Within harmonic transition-state theory on rev-vdW-DF2, the reaction Ru(chd)* + O* → Ru* + cyclo[CH(O)CH2CH2CHCHCH]* on Ru(10-11) (chd: 1,3-cyclohexadiene) (remark: this method missed its lab check on barriers; the saddle is only one stage's, and another may be higher; DFT didn't follow the whole path) is found to have a lg(k$_{f}$/s⁻¹) at 200 °C, site-normalised, unit coverages of -8.5, a lg(k$_{f}$/s⁻¹) at 300 °C, site-normalised, unit coverages of -4.9, a lg(k$_{f}$/s⁻¹) at 400 °C, site-normalised, unit coverages of -2.4 and a log10(k$_{rev}$/s⁻¹) at 300 °C, per site at unit coverages of 3.1.
Within r²SCAN on r²SCAN+rVV10 geometries, the reaction Si-N + NH3 → Si-NH2 + H-N of one molecule with one Si-N bond in SiN:H (amorphous, H content 20 at.%, model Si$_{44}$N$_{62}$H$_{26}$) (average of 3 typical bonds) (remark: barely checked against measurements; the glass is a bond-switching model; probably about 0.2 eV too low, to judge by coupled cluster on molecules; at some sites the attacked bond doesn't fully break) is found to have a ΔE‡ (relative to the separated gas molecule and glass) of 3.64 eV and a transition-state energy above the molecule's lowest state beside the bond of 3.19 eV.
Within rev-vdW-DF2//r²SCAN+rVV10, the etch step (*Ge)2SiCl2 + Cl(g) → (*Ge)SiCl3 + *Ge• (Cl• breaking the Si-Ge back bond, from the Si side; once the site has reacted with 1 Cl2; Ge in place of two of the site's Si neighbours) on Si(100) 2×1 with both atoms of every dimer bearing one Cl (periodic surface cell, 1.18 nm² in area) (remark: r2SCAN+rVV10 missed its lab check on barriers; includes the strain of a crowded layer; semilocal DFT tends to lower or remove radicals' barriers; the path was followed in a higher electronic state; the saddle may be that of another motion) is found to have an activation energy from the adsorbed state of 0.07 eV and a reverse barrier of 2.16 eV.
The reaction SiH2Cl2(g) → SiH2Cl* + Cl* (dissociative adsorption) at the two atoms of one dimer (bare Si and bare Si) on otherwise H-covered Si(001)-2×1, with one Sn atom just under the site (2.36 nm² cell) was studied in rev-vdW-DF2//r²SCAN+rVV10 (remark: r2SCAN+rVV10 missed its lab check on barriers), where its activation energy from the adsorbed state equals 0.10 eV, its E$_{TS}$ − E(separated reactants) equals -0.30 eV, its reverse barrier equals 1.87 eV and its max(E$_{j}$ − E$_{i}$) over all states i and later states j of the reaction path equals 0.10 eV.
Within PBEsol, non-polar orthorhombic (Pbcn) HfO2 with Y on 3.12% of the cation sites, Gd on 3.12% of the cation sites and compensating vacancies on 1.56% of the O sites (stress-free, one quasi-random Hf30YGdO63 cell) (remark: not checked against measurements; 4f levels left out) is found to have a theoretical bandgap energy (counting any defect levels) of 3.5 eV.
ruthenium in place of an tantalum atom in amorphous TaB$_{2}$ (site-averaged) was studied in PBEsol on r²SCAN geometries (remark: not checked against measurements; a learned potential made the glass), where its substitutional energy with respect to bulk ruthenium and bulk tantalum equals 1.37 eV.
A Zn atom (neighbours O at 1.93, 1.95, 2.03 and 2.05 Å; nearest metal Zn at 2.55 Å; 1.83 Å from the defect) at an O vacancy (charge +2; the missing O was bonded to 2 In and 2 Zn; nearest metals Zn at 1.8 Å, Zn at 2.4 Å, In at 2.6 Å, Zn at 2.6 Å and In at 2.7 Å) in amorphous In-Zn oxide (In:Zn = 1:3) was studied in LAK on r²SCAN geometries (remark: such values missed their lab check; a learned potential made the glass), where its nuclear quadrupole coupling constant C_Q of ⁶⁷Zn equals 18.1 MHz and its quadrupolar asymmetry parameter η$_{Q}$ equals 0.41.
The reaction O-H* + Ru(EtCp)2 → O-Ru(EtCp)* + EtCpH (Ru(EtCp)2 = bis(ethylcyclopentadienyl)ruthenium) at a full inhibitor layer of butanethiol (bound by BuSH + OH* → C4H9S* + H2O; 3.3 per nm²) on amorphous HfO2 with 6.7 OH per nm² (1.19 nm² cell) was studied in ωB97M-V//r²SCAN+rVV10 (remark: not checked against measurements; one patch of a glass that a learned potential made), where its ΔE$_{rxn}$ (separated reactants → adsorbed products) equals 0.44 eV.
Tetrakis(dimethylamido)hafnium adsorbed on a full inhibitor layer of (dimethylamino)trimethylsilane (bound by SiMe3(NMe2) + H* → SiC3H9* + C2H7N; 2.0 per nm²) on β-Si3N4(0001) with 6.0 OH and 6.0 NH per nm² (1.50 nm² cell) was studied in optB88-vdW//r²SCAN+rVV10 (remark: not checked against measurements; the slab has a lower form), where its non-dissociative adsorption energy (negative if bound) equals -0.71 eV.
formation of the OH⁺ fragment ion via e⁻ + Zn(OH) → Zn + OH⁺ + 2e⁻ in the gas phase was studied in ωB97M-V//ωB97X-D3(BJ) (remark: not checked against measurements), where its 0 K thermochemical limit for the reaction equals 14.72 eV.
substitutional N at a lattice site 0.7 Å below the stepped Ir(211) surface (N moves off-site on relaxation) was studied in r²SCAN+rVV10 on rescaled rev-vdW-DF2 geometries (remark: the same calculation in rev-vdW-DF2 missed its lab check on pure metals; metastable, as the impurity lies over 1 eV lower away from the site), where its E$_{subst}$ for N replacing Ir, with μ(N) = E(NH$_{3}$, gas) − (3/2)E(H$_{2}$, gas) and μ(Ir) = E(solid Ir) per atom equals 2.66 eV and its segregation energy E$_{seg}$ with respect to the same type of site at a depth of 4.6 Å (negative if this site is favoured) equals -2.07 eV.
Within B2GP-PLYP-D3(BJ)//ωB97X-D3(BJ), the gas-phase dissociative ionization e⁻ + Al(CH2SiMe3)Cl2 → AlCl2 + CH2SiMe3⁺ (rearranged) + 2 e⁻ (remark: not checked against measurements) is found to have a 0 K thermochemical limit for the reaction of 10.08 eV.
Within PBEsol + Boltzmann transport with a constant relaxation time, orthorhombic CuPtAsS$_{2}$ (Cmc2$_{1}$) (geometry optimized at the r²SCAN level, axis convention a < c < b) (remark: the same calculation in r2SCAN missed its lab check on Hall coefficients for a constant mean free path; its Fermi surface is small, so slight doping could change this greatly; it has a gap, or nearly one, in some functional, so may be no metal) is found to have a normal Hall coefficient at 295 K (low field along a, negative for n-type conduction) of -184 ×10⁻¹⁰ m³/C, an ordinary low-field Hall coefficient R$_{H}$ for B ∥ b at 295 K (negative for electrons) of -76.1 ×10⁻¹⁰ m³/C, a weak-field ordinary Hall constant at 295 K for a c-axis field (positive if hole-like) of -47.2 ×10⁻¹⁰ m³/C and an ordinary Hall effect (OHE) coefficient averaged over orientations at 295 K (weak field, negative for electrons) of -102 ×10⁻¹⁰ m³/C.
the appearance of Cl⁺ from gaseous CuCl(OH$_{2}$) under electron impact (co-products: Cu(OH$_{2}$) + 2 e⁻) was studied in r²SCAN-D4//ωB97X-D3(BJ) (remark: not checked against measurements), where its 0 K thermochemical limit for the reaction equals 17.81 eV.
Within LAK on r²SCAN geometries, Si$_{3}$Ge (P-4m2) doped with gallium to 2.5×10²⁰ cm⁻³ (2.08% of the germanium sites) (ordered alloy, periodically repeated neutral dopants, lattice constants fixed at the undoped r2SCAN values, no SOC) (remark: not checked against measurements) is found to have a Fermi level depth below the valence band maximum (undoped host, rigid-band approximation, same hole concentration) of 0.143 eV and an electronic density of states at E$_{F}$ from the undoped band structure, held rigid with the same number of valence band holes of 2.9e+21 per eV per cm³.
Within PBEsol, a 5-atom Al cluster on bare α-Al2O3(0001) (lowest form found, unreacted with the surface) (remark: the same calculation in r2SCAN+rVV10 missed its lab check) is found to have a −E$_{form}$ per atom of the adsorbed cluster, relative to isolated adatoms (positive = stable) of 0.54 eV, a dissociation energy for loss of one atom as an isolated adatom of 0.89 eV, a formation energy per atom with respect to bulk metal of 0.53 eV, a per-atom atomization energy of the supported cluster, to free atoms and the bare surface of 3.28 eV and a fragmentation energy into adsorbed clusters of 3 and 2 atoms of 1.68 eV.
An O atom (bonded to 1 In and 3 Zn; 2.83 Å from the defect) at an O vacancy (charge +2; the missing O was bonded to 2 In and 2 Zn; nearest metals In at 2.2 Å, Zn at 2.3 Å, Zn at 2.4 Å, In at 2.6 Å and Zn at 3.4 Å) in non-crystalline In-Zn oxide of metal composition In:Zn = 1:2 was studied in LAK on r²SCAN geometries (remark: such values missed their lab check; a learned potential made the glass; includes a lasting rearrangement of the glass), where its ¹⁷O quadrupole coupling constant (C_Q) equals 1.93 MHz.
Interstitial N in NiAl (Pm-3m) was studied in RPBE (remark: not checked against measurements), where its defect formation energy relative to the lowest-energy N site at the Ni-rich limit where a native defect becomes spontaneous equals 0.03 eV, its defect formation energy relative to the lowest-energy N site at the Al-rich limit where a native defect becomes spontaneous equals 0.94 eV and its defect formation energy relative to the lowest-energy N site, with chemical potentials halfway between their extremes equals 0.48 eV.
Within HSE06, nitrogen atom replacing sulfur in a free-standing 1T-PtS$_{2}$ monolayer is found to have a most stable charge state for E$_{F}$ at midgap of 0.00 e, a highest stable charge state of 0.00 e and a minimum stable defect charge q$_{min}$ of -1 e.
the gas-phase reaction Mo(CO)5 + SiH3NHSiH3 → MoH(N(SiH3)2)(CO)5 (second reactant: a molecular model of an imide bridge; surface modeled: silicon nitride) was studied in ωB97M-V//ωB97X-D3(BJ) (remark: not checked against measurements; the product's new H bridges the metal and a ligand's carbon), where its enthalpy change from reactants to products at 298 K equals 40.9 kJ mol⁻¹, its reaction free energy ΔG at 100 °C and 1 bar equals 111.4 kJ mol⁻¹, its reaction free energy ΔG at 200 °C and 1 bar equals 130.0 kJ mol⁻¹, its reaction free energy ΔG at 300 °C and 1 bar equals 148.2 kJ mol⁻¹ and its reaction free energy ΔG at 400 °C and 1 bar equals 166.2 kJ mol⁻¹.
S at a vacancy trap on the Al sublattice of cubic IrAl (Pm-3m) (S neighbouring 6 Ir and 2 Al, vacancy creation included, S from H$_{2}$S precursor giving off H$_{2}$, Al removed to its elemental phase) was studied in r²SCAN+rVV10 on rescaled r²SCAN geometries (remark: not checked against measurements; the real crystal is probably full of vacancies, unlike this ideal one), where its solution energy without ZPE correction equals 5.05 eV and its energy of solution corrected for zero-point vibrations using r2SCAN frequencies equals 4.96 eV.
tetragonal P42/nmc Hf$_{0.5}$Zr$_{0.5}$O$_{2}$ with Co substituting 3.12% of the cation sites and charge-compensating vacancies on 1.56% of the O sites (no applied stress, one SQS realization with cell contents Zr$_{16}$Hf$_{15}$CoO$_{63}$) was studied in LDA (remark: not checked against measurements; the cell is held, and may deform if free), where its direction-averaged optical permittivity equals 5.44.
tetragonal Ca$_{5}$Hg$_{3}$ (I4/mcm) (relaxed using the r2SCAN functional) was studied in r²SCAN with spin–orbit coupling + Boltzmann transport with a constant mean free path (remark: not checked against measurements), where its transverse Lorentz-force magnetoresistance Δρ/ρ (mean over three axes, B × MFP = 100 T nm) equals 4.5 %, its transverse Lorentz-force magnetoresistance Δρ/ρ (mean over three axes, B × MFP = 1000 T nm) equals 85 %, its longitudinal orbital magnetoresistance Δρ/ρ at Bℓ = 100 T nm, averaged over three axes equals 1.5 % and its longitudinal orbital magnetoresistance Δρ/ρ at Bℓ = 1000 T nm, averaged over three axes equals 20 %.
Within one-shot HSE06 on r²SCAN+rVV10 orbitals and geometries, a free-standing ZrO$_{2}$ slab (parent phase: monoclinic P21/c, orientation: (001), cation layers: 6) (after adsorption of 1 H$_{2}$O per 27 Å² on each of the two surfaces) (remark: the same calculation in r2SCAN+rVV10 missed its lab check) is found to have an E$_{surf}$ (mean of both faces, relative to the crystal and free H2O at 0 K) of 0.4 J m-2 and a binding energy per adsorbed H$_{2}$O relative to the pristine film (negative for favorable binding) of -1.792 eV.